compound  space group  case  method  remark  result
YVOSe2  #12  neutral v_{Y}, 30-atom simulation cell  HSE06  -  density of states N(E) averaged over approximately E_F ± 0.4 eV 0.129 states/eV per atom; spin polarisation near the Fermi level 41.48 %; cell spin magnetic moment 9.926 μ_B; highest spin moment of any atom 1.907 μ_B
ordered Mg0.4Zn0.6Se0.8Te0.2  #160  -  HSE06  -  lattice constant a 4.156 Å; c lattice constant 51.50 Å; calculated density 4.450 g/cc; ⟨d_NN⟩ 2.515 Å; shortest interatomic distance 2.465 Å
Li2O (001)  #136  4.6 Å thick film  HSE06  -  CBM depth below vacuum 1.7 eV
Mn2Ta2O7  #12  -  r2SCAN+rVV10  not the ground state; doubtful: it includes the strain energy of another functional's geometry  formation energy per atom -2.7 eV atom⁻¹
PdNi2Si2  P4/mbm  -  PET-OMat-S (machine-learned potential)  -  formation energy per atom -0.5 eV atom⁻¹
ordered BeGeP0.5Sb0.5As  #5  -  r2SCAN+rVV10  -  average electron effective mass 0.32 mₑ
NiPtO3  R-3  (11-20) surface, 10.3 Å film  r2SCAN  not the ground state  VBM depth below vacuum 6.4 eV
ordered In0.5Ga0.5Sn  #123  Zn_{In}, 1/8 substitution  PBEsol  doubtful: the cells may differ in a second way, such as a distortion that only some of them made, so their differences needn't come from the stated change  density of states N(E) averaged over approximately E_F ± 0.4 eV 0.470 states/eV per atom